Calculated properties

Ti₃AlCo₄ [Im3̄m] by AM05 (remark: doubtful: it includes the strain energy of another functional's geometry) -> energy of mixing from TiCo and AlCo in the Pm-3m structure -34.06 meV/atom